Calculated properties

Calculations on YScZr2 (space group Amm2) with DFT (r2SCAN) yield a states at the Fermi level of 0.93 per eV per atom.